DFT results

Formula	Case	Method	Remark	Result
α-cristobalite SiO$_2$(101) slab bearing 4.9 single silanols (≡Si-OH) per square nanometer of surface	loss peak (mostly the O-H stretch of weakly hydrogen-bonded OH bonded to Si) in the infrared difference spectrum (after less before, reacting groups only, field normal to the surface, 20 cm-1 line width) of the step O-SiMe3* + WF6 → O-WF5* + SiMe3F (earlier: SiMe3(NMe2) binds at O-H and loses NMe2 as HNMe2), 1.6 nm² per periodic cell	r2SCAN+rVV10	such values missed their lab check in r2SCAN+rVV10; the product may have lower forms	harmonic normal-mode frequency 3692 1/cm
otherwise hydrogen-terminated Si(110) surface	band of the rock of SiH3 bonded to Si (mixed with the rock of SiH3 bonded to Ge; 2 modes per cell) at the reacting site after the step Si2H6(g) → SiH3* + SiH3* (at two bonded surface atoms (bare Si and bare Ge)), 1.3 nm² per periodic cell	r2SCAN+rVV10	the product may have lower forms	intensity-weighted band centre (harmonic) 530 1/cm